Calculated properties

Within DFT-r2SCAN, monoclinic SrAl₄O₇ (strontium dialuminate) [C2/c] is found to have a compression modulus of 114 GPa.